{"compound": "I-42d ZnSnP2(110) on P-4m2 InGaP2(112) [zincblende (110)], fit 3", "method": "r2SCAN+rVV10", "remark": "not checked against measurements", "VBO (ZnSnP2 relative to InGaP2) [eV]": 0.06, "CBO (ZnSnP2 relative to InGaP2) [eV]": -0.03}
{"compound": "TiSi(001)/Si(111) junction with Y replacing Ti at the interface", "system": "1.95·10¹⁴ at./cm²", "method": "HSE06", "remark": "the contact is strongly strained; an idealized interface; the same calculation in r2SCAN failed its lab check", "energy on the Ti site in the first atomic layer of TiSi relative to the main interface site [eV]": 0.00, "energy difference ΔE (Ti site in the bulk-like region of TiSi minus main interfacial site) [eV]": 0.75}